amorphous indium gallium oxide with an atomic In:Ga ratio of 3:1, In atom (neighbours O at 2.08, 2.08, 2.14, 2.18 and 2.29 Å; nearest metal In at 3.11 Å; 3.27 Å from the defect) at an O vacancy holding one H (charge 0; as H on metal; the missing O was bonded to 4 In; nearest metals In at 1.9 Å, In at 2.0 Å, In at 2.4 Å, In at 3.8 Å and In at 3.8 Å) / r²SCAN (remark: not checked against measurements; a learned potential made the glass; it may ionize in a larger cell; this method's Ga and In couplings were 30 to 70% too small in two measured radicals; the isotropic part lacks core polarization; this form is never the stable one in HSE06) / isotropic ¹¹⁵In HFCC 178 MHz / principal hyperfine parameter Aii of ¹¹⁵In (smallest in magnitude) 174 MHz / ¹¹⁵In hyperfine coupling tensor principal component (intermediate in magnitude) 175 MHz / ¹¹⁵In hyperfine coupling tensor principal component (largest in magnitude) 187 MHz
amorphous InGaZnO4 (cooled at 270 K/ps), In atom (neighbours O at 2.07, 2.07, 2.18, 2.21, 2.43 and 2.43 Å; nearest metal Zn at 2.93 Å; 7.57 Å from the defect) at an O vacancy holding one H (charge 0; as H on metal; the missing O was bonded to 2 In and 2 Zn; nearest metals Zn at 1.7 Å, Zn at 1.7 Å, In at 2.7 Å, Ga at 3.0 Å and In at 3.2 Å) / LAK on r²SCAN geometries (remark: not checked against measurements; a learned potential made the glass; the structure isn't a minimum in HSE06; it may ionize in a larger cell; the isotropic part lacks core polarization; this form is never the stable one in HSE06) / isotropic ¹¹⁵In HFCC 35.8 MHz / principal hyperfine parameter Aii of ¹¹⁵In (smallest in magnitude) 35.0 MHz / ¹¹⁵In hyperfine coupling tensor principal component (intermediate in magnitude) 35.4 MHz / ¹¹⁵In hyperfine coupling tensor principal component (largest in magnitude) 37.0 MHz
amorphous In-Ga-Zn-O (In:Ga:Zn = 3:1:2), In atom (neighbours O at 2.08, 2.14, 2.16, 2.18 and 2.25 Å; nearest metal In at 3.27 Å; 4.51 Å from the defect) at an O vacancy (charge +1; the missing O was bonded to 2 In and 1 Ga; nearest metals In at 1.9 Å, In at 2.1 Å, Ga at 2.3 Å, In at 3.3 Å and In at 3.7 Å) / HSE06 on r²SCAN geometries (remark: not checked against measurements; a learned potential made the glass; it may ionize in a larger cell; this method's Ga and In couplings were 30 to 70% too small in two measured radicals; the isotropic part lacks core polarization; this form is never the stable one in HSE06) / isotropic ¹¹⁵In HFCC 118 MHz / principal hyperfine parameter Aii of ¹¹⁵In (smallest in magnitude) 115 MHz / ¹¹⁵In hyperfine coupling tensor principal component (intermediate in magnitude) 116 MHz / ¹¹⁵In hyperfine coupling tensor principal component (largest in magnitude) 124 MHz
amorphous In-Ga-Zn-O (In:Ga:Zn = 2:3:1), In atom (neighbours O at 2.10, 2.15, 2.20, 2.21, 2.21 and 2.31 Å; nearest metal Ga at 2.88 Å; 4.53 Å from the defect) at an O vacancy (charge +1; the missing O was bonded to 2 In and 1 Ga; nearest metals Ga at 1.6 Å, In at 2.5 Å, In at 2.6 Å, Zn at 2.9 Å and Ga at 2.9 Å) / HSE06 on r²SCAN geometries (remark: not checked against measurements; a learned potential made the glass; this method's Ga and In couplings were 30 to 70% too small in two measured radicals; the isotropic part lacks core polarization; this form is never the stable one in HSE06) / isotropic ¹¹⁵In HFCC 76.4 MHz / principal hyperfine parameter Aii of ¹¹⁵In (smallest in magnitude) 74.6 MHz / ¹¹⁵In hyperfine coupling tensor principal component (intermediate in magnitude) 74.8 MHz / ¹¹⁵In hyperfine coupling tensor principal component (largest in magnitude) 79.8 MHz
amorphous In-Ga-Zn-O (In:Ga:Zn = 2:1:1), In atom (neighbours O at 2.07, 2.11, 2.12, 2.18 and 2.19 Å; nearest metal In at 3.08 Å; 4.95 Å from the defect) at an O vacancy (charge +1; the missing O was bonded to 2 In and 2 Zn; nearest metals Zn at 2.2 Å, In at 2.2 Å, In at 2.3 Å, Zn at 2.5 Å and Zn at 3.5 Å) / r²SCAN (remark: not checked against measurements; a learned potential made the glass; it may ionize in a larger cell; this method's Ga and In couplings were 30 to 70% too small in two measured radicals; the isotropic part lacks core polarization; this form is never the stable one in HSE06) / isotropic ¹¹⁵In HFCC 98.0 MHz / principal hyperfine parameter Aii of ¹¹⁵In (smallest in magnitude) 97.0 MHz / ¹¹⁵In hyperfine coupling tensor principal component (intermediate in magnitude) 97.0 MHz / ¹¹⁵In hyperfine coupling tensor principal component (largest in magnitude) 101 MHz
amorphous In-Ga-Zn-O (In:Ga:Zn = 1:1:2), In atom (neighbours O at 2.07, 2.16, 2.17, 2.26 and 2.26 Å; nearest metal Ga at 2.91 Å; 3.69 Å from the defect) at an O vacancy holding one H (charge 0; as H on metal; the missing O was bonded to 1 In and 2 Zn; nearest metals Zn at 1.8 Å, Zn at 2.2 Å, Zn at 2.8 Å, In at 3.0 Å and Zn at 3.3 Å) / LAK on r²SCAN geometries (remark: not checked against measurements; a learned potential made the glass; it may ionize in a larger cell; the isotropic part lacks core polarization; this form is never the stable one in HSE06) / isotropic ¹¹⁵In HFCC 928 MHz / principal hyperfine parameter Aii of ¹¹⁵In (smallest in magnitude) 891 MHz / ¹¹⁵In hyperfine coupling tensor principal component (intermediate in magnitude) 893 MHz / ¹¹⁵In hyperfine coupling tensor principal component (largest in magnitude) 1002 MHz
amorphous indium gallium oxide with an atomic In:Ga ratio of 1:1, In atom (neighbours O at 2.08, 2.08, 2.09, 2.10 and 2.26 Å; nearest metal Ga at 3.29 Å; 6.06 Å from the defect) at an O vacancy holding one H (charge 0; as H on metal; the missing O was bonded to 2 In and 1 Ga; nearest metals Ga at 1.8 Å, In at 2.3 Å, In at 2.6 Å, In at 3.7 Å and In at 3.7 Å) / HSE06 on r²SCAN geometries (remark: not checked against measurements; a learned potential made the glass; it may ionize in a larger cell; this method's Ga and In couplings were 30 to 70% too small in two measured radicals; the isotropic part lacks core polarization; this form is never the stable one in HSE06) / isotropic ¹¹⁵In HFCC 91.0 MHz / principal hyperfine parameter Aii of ¹¹⁵In (smallest in magnitude) 89.0 MHz / ¹¹⁵In hyperfine coupling tensor principal component (intermediate in magnitude) 89.0 MHz / ¹¹⁵In hyperfine coupling tensor principal component (largest in magnitude) 94.0 MHz
amorphous In-Zn oxide (In:Zn = 5:1), In atom (neighbours O at 2.03, 2.08, 2.13, 2.19 and 2.29 Å; nearest metal In at 3.03 Å; 4.98 Å from the defect) at an O vacancy holding one H (charge 0; as H on metal; the missing O was bonded to 3 In and 1 Zn; nearest metals Zn at 2.1 Å, In at 2.1 Å, In at 2.2 Å, In at 2.4 Å and In at 3.4 Å) / r²SCAN (remark: not checked against measurements; a learned potential made the glass; it may ionize in a larger cell; this method's Ga and In couplings were 30 to 70% too small in two measured radicals; the isotropic part lacks core polarization; this form is never the stable one in HSE06) / isotropic ¹¹⁵In HFCC 35.1 MHz / principal hyperfine parameter Aii of ¹¹⁵In (smallest in magnitude) 31.0 MHz / ¹¹⁵In hyperfine coupling tensor principal component (intermediate in magnitude) 31.8 MHz / ¹¹⁵In hyperfine coupling tensor principal component (largest in magnitude) 42.7 MHz
amorphous In-Ga-Zn oxide (In:Ga:Zn = 2:1:3), metal with the most spin at an O vacancy (charge +1) / HSE06 on r²SCAN geometries (remark: not checked against measurements; a learned potential made the glass; this method's Ga and In couplings were 30 to 70% too small in two measured radicals; the isotropic part lacks core polarization; such forms are almost never the stable ones; some sites may ionize in a larger cell; some sites aren't minima in HSE06) / isotropic ¹¹⁵In hyperfine coupling (mean over 10 sites where that is In) 3615 MHz / ¹¹⁵In isotropic hyperfine constant A_iso (lowest of the 10 sites at which that atom is In) 2306 MHz / ¹¹⁵In isotropic hyperfine parameter a_iso (upper end of the range over 10 sites where that metal is In) 5116 MHz / scatter (1σ) of the isotropic ¹¹⁵In hyperfine coupling (over 10 sites where that is In) 916 MHz
amorphous In-Ga-Zn-O (In:Ga:Zn = 4:1:1), In atom (neighbours O at 2.07, 2.11, 2.13, 2.17, 2.19 and 2.47 Å; nearest metal In at 3.23 Å; 5.08 Å from the defect) at an O vacancy holding one H (charge 0; as H on metal; the missing O was bonded to 3 In and 1 Zn; nearest metals In at 1.9 Å, Ga at 1.9 Å, In at 2.5 Å, In at 3.0 Å and Zn at 3.0 Å) / r²SCAN (remark: not checked against measurements; a learned potential made the glass; the structure isn't a minimum in HSE06; it may ionize in a larger cell; this method's Ga and In couplings were 30 to 70% too small in two measured radicals; the isotropic part lacks core polarization; this form is never the stable one in HSE06) / isotropic ¹¹⁵In HFCC 37.0 MHz / principal hyperfine parameter Aii of ¹¹⁵In (smallest in magnitude) 36.3 MHz / ¹¹⁵In hyperfine coupling tensor principal component (intermediate in magnitude) 36.5 MHz / ¹¹⁵In hyperfine coupling tensor principal component (largest in magnitude) 38.1 MHz
amorphous In-Ga-Zn-O (In:Ga:Zn = 3:1:1), In atom (neighbours O at 2.08, 2.12, 2.22 and 2.33 Å; nearest metal Zn at 3.25 Å; 2.24 Å from the defect) with the most spin in its sphere at an O vacancy (charge +1; the missing O was bonded to 4 In; nearest metals In at 2.2 Å, In at 2.2 Å, In at 2.3 Å, In at 2.3 Å and Ga at 3.8 Å) / r²SCAN (remark: not checked against measurements; a learned potential made the glass; it may ionize in a larger cell; this method's Ga and In couplings were 30 to 70% too small in two measured radicals; the isotropic part lacks core polarization; this form is never the stable one in HSE06) / isotropic ¹¹⁵In HFCC 3862 MHz / principal hyperfine parameter Aii of ¹¹⁵In (smallest in magnitude) 3770 MHz / ¹¹⁵In hyperfine coupling tensor principal component (intermediate in magnitude) 3774 MHz / ¹¹⁵In hyperfine coupling tensor principal component (largest in magnitude) 4040 MHz
amorphous In-Ga-Zn oxide (In:Ga:Zn = 1:3:6), In atom (neighbours O at 2.06, 2.11, 2.13, 2.18 and 2.22 Å; nearest metal Zn at 2.99 Å; 3.53 Å from the defect) at an O vacancy (charge +1; the missing O was bonded to 3 In and 1 Zn; nearest metals In at 2.3 Å, Zn at 2.5 Å, In at 2.5 Å, In at 2.6 Å and In at 3.0 Å) / LAK on r²SCAN geometries (remark: not checked against measurements; a learned potential made the glass; it may ionize in a larger cell; the isotropic part lacks core polarization; this form is never the stable one in HSE06) / isotropic ¹¹⁵In HFCC 91.0 MHz / principal hyperfine parameter Aii of ¹¹⁵In (smallest in magnitude) 89.0 MHz / ¹¹⁵In hyperfine coupling tensor principal component (intermediate in magnitude) 91.0 MHz / ¹¹⁵In hyperfine coupling tensor principal component (largest in magnitude) 93.0 MHz
amorphous indium zinc oxide with an atomic In:Zn ratio of 1:1, In atom (neighbours O at 2.11, 2.15, 2.26, 2.31 and 2.38 Å; nearest metal Zn at 2.92 Å; 5.19 Å from the defect) with the most spin in its sphere at an O vacancy holding one H (charge 0; as H on metal; the missing O was bonded to 2 In and 2 Zn; nearest metals In at 2.0 Å, Zn at 2.1 Å, In at 2.2 Å, Zn at 2.3 Å and Zn at 3.0 Å) / r²SCAN (remark: not checked against measurements; a learned potential made the glass; it may ionize in a larger cell; this method's Ga and In couplings were 30 to 70% too small in two measured radicals; the isotropic part lacks core polarization; this form is never the stable one in HSE06) / isotropic ¹¹⁵In HFCC 1910 MHz / principal hyperfine parameter Aii of ¹¹⁵In (smallest in magnitude) 1840 MHz / ¹¹⁵In hyperfine coupling tensor principal component (intermediate in magnitude) 1846 MHz / ¹¹⁵In hyperfine coupling tensor principal component (largest in magnitude) 2043 MHz
amorphous indium zinc oxide with an atomic In:Zn ratio of 2:1, metal with the most spin at an O vacancy (charge +1) / r²SCAN (remark: not checked against measurements; a learned potential made the glass; this method's Ga and In couplings were 30 to 70% too small in two measured radicals; the isotropic part lacks core polarization; such forms are almost never the stable ones; most sites may ionize in a larger cell; some sites aren't minima in HSE06) / isotropic ¹¹⁵In hyperfine coupling (mean over 11 sites where that is In) 3344 MHz / ¹¹⁵In isotropic hyperfine constant A_iso (lowest of the 11 sites at which that atom is In) 1983 MHz / ¹¹⁵In isotropic hyperfine parameter a_iso (upper end of the range over 11 sites where that metal is In) 4116 MHz / scatter (1σ) of the isotropic ¹¹⁵In hyperfine coupling (over 11 sites where that is In) 794 MHz / isotropic ¹¹⁵In hyperfine coupling (mean over the 4 sites where it's bonded to 3 O) 3825 MHz / isotropic ¹¹⁵In hyperfine coupling (mean over the 7 sites where it's bonded to 4 O) 3070 MHz
amorphous In-Ga-Zn-O (In:Ga:Zn = 2:1:2), In atom (neighbours O at 2.04, 2.04, 2.13, 2.15 and 2.59 Å; nearest metal In at 3.12 Å; 3.61 Å from the defect) at an O vacancy holding one H (charge 0; as H on metal; the missing O was bonded to 2 In and 1 Zn; nearest metals Zn at 1.8 Å, In at 2.1 Å, In at 2.4 Å, Zn at 2.9 Å and Ga at 3.6 Å) / HSE06 on r²SCAN geometries (remark: not checked against measurements; a learned potential made the glass; this method's Ga and In couplings were 30 to 70% too small in two measured radicals; the isotropic part lacks core polarization; this form is never the stable one in HSE06) / isotropic ¹¹⁵In HFCC -23.3 MHz / principal hyperfine parameter Aii of ¹¹⁵In (smallest in magnitude) -21.4 MHz / ¹¹⁵In hyperfine coupling tensor principal component (intermediate in magnitude) -24.1 MHz / ¹¹⁵In hyperfine coupling tensor principal component (largest in magnitude) -24.5 MHz
amorphous In-Ga-Zn-O (In:Ga:Zn = 1:2:1), In atom (neighbours O at 2.08, 2.10, 2.15, 2.16 and 2.18 Å; nearest metal In at 3.04 Å; 2.23 Å from the defect) at an O vacancy (charge +1; the missing O was bonded to 2 In, 1 Ga and 1 Zn; nearest metals Zn at 2.1 Å, In at 2.2 Å, In at 2.3 Å, Ga at 2.5 Å and In at 3.3 Å) / r²SCAN (remark: not checked against measurements; a learned potential made the glass; this method's Ga and In couplings were 30 to 70% too small in two measured radicals; the isotropic part lacks core polarization; this form is never the stable one in HSE06) / isotropic ¹¹⁵In HFCC 277 MHz / principal hyperfine parameter Aii of ¹¹⁵In (smallest in magnitude) 266 MHz / ¹¹⁵In hyperfine coupling tensor principal component (intermediate in magnitude) 268 MHz / ¹¹⁵In hyperfine coupling tensor principal component (largest in magnitude) 298 MHz